Calculated properties

N on O's site in amorphous InGaZnO4 (at an O site originally bonded to Ga at 1.82 Å, Zn at 2.01 Å, In at 2.11 Å) was studied in HISS (remark: a learned potential made the glass; not checked against measurements, and a related check on crystals missed; one site in one model), where its (+1/-1) level's depth below the conduction band minimum equals 1.33 eV and its (+1/-1) level relative to the valence band maximum equals 1.92 eV.